Calculated properties

1. In-Ga-Zn oxide (amorphous, 5:1:3 metal atomic ratio), H atom (neighbours In at 1.87 Å (which has 4 O), In at 1.96 Å (4 O); nearest O at 2.71 and 2.84 Å) at an O vacancy holding two H (charge +2; as one H on metal and a hydroxyl; the missing O was bonded to 3 In and 1 Zn; nearest metals In at 2.1 Å, In at 2.1 Å, In at 2.6 Å, Zn at 2.7 Å and In at 3.6 Å): DFT (r2SCAN) (remark: such values missed their lab check, which had only other elements; a learned potential made the glass; includes a lasting rearrangement of the glass) ²H NMR quadrupolar coupling parameter C_Q 0.064 MHz, η_Q 0.04
2. gas-phase dissociative electron attachment e⁻ + BCl2(SMe) → BCl2 + SMe⁻: CCSD(T)//ωB97X-D3(BJ) (remark: not checked against measurements) thermochemical reaction threshold ΔE(0 K) 2.63 eV
3. pristine Si(100) in the p(2×2) asymmetric-dimer structure, one impact of a neutral 12 eV He atom, incident along the normal, aimed at a point 0.1 Å from the middle of the widest gap between the top atoms, on a line that passes 2.00 Å from Si 1.4 Å below the top and 0.10 Å from Si 2.7 Å below the top, slab at 0 K, depths below the host's highest atom, negative above it: r²SCAN molecular dynamics (remark: one trajectory, not a mean) potential energy gain after 0.5 fs 0.07 eV, potential energy gain after 3.3 fs 0.29 eV, potential energy gain after 6 fs 1.21 eV, potential energy gain after 9 fs 4.07 eV, potential energy gain after 13.5 fs 10.67 eV, potential energy gain after 14.9 fs 8.61 eV
4. gas-phase reaction e + BF(NH2) → B(NH2) + F⁺ + 2e: PBE0-D3(BJ)//ωB97X-D3(BJ) (remark: not checked against measurements) thermochemical reaction threshold ΔE(0 K) 23.19 eV
5. bare Cu(111), (cyclopentadienyl)tris(dimethylamido)hafnium adsorbed on a full inhibitor layer of ethanethiol (bound by EtSH → C2H5S* + ½ H2; 6.1 per nm²), less one molecule per cell,, 1.48 nm² cell, gas at 10 Pa: transition-state theory on optB88-vdW//r²SCAN+rVV10 (remark: not checked against measurements; with estimated vibrations) log10 of the equilibrium fractional coverage by the intact molecule at 250 °C, ignoring reactions -6.6
6. In-Ga-Zn oxide (amorphous, 10:1:1 metal atomic ratio), In atom (bonded to 6 O; to 5 O without the defect; 3.64 Å from the defect) at an O vacancy (charge 0; the missing O was bonded to 3 In; nearest metals In at 1.3 Å, In at 1.9 Å, In at 2.5 Å, In at 3.6 Å and In at 3.6 Å): DFT (r2SCAN) (remark: such values missed their lab check, which had only other elements; a learned potential made the glass; includes a lasting rearrangement of the glass) C_Q (e²qQ/h) of ¹¹⁵In -271 MHz, η_Q 0.69
7. α-Al2O3 (R-3c), P on O's site, net spin 0 μB at charge +3 and 1 μB at charge +2, in a metastable form at charge +3: HISS (remark: it has rearranged away from the named sites; one charge is never the lowest (negative U); such values missed their lab check) full width at half maximum of the emission band at 0 K for electron capture at charge +3 0.78 eV, spectral width of the emission at T = 0 K (h⁺ capture, initial q = +2) 0.68 eV
8. gaseous WOS⁺, doublet, cation of: oxosulfidotungsten: ωB97X-D3(BJ) net Hirshfeld charge on the W atom 1.06 e, net Hirshfeld charge on the O atom -0.17 e, net Hirshfeld charge on the S atom 0.11 e, net Hirshfeld spin population at the W site 1.12, net Hirshfeld spin population at the O site -0.02, net Hirshfeld spin population at the S site -0.09